DFT results

According to DFT-HSE06, the (010) surface of SnGeBi2Se5 (space group Cm) (8.7 Å film) has a computed band gap of 0.77 eV.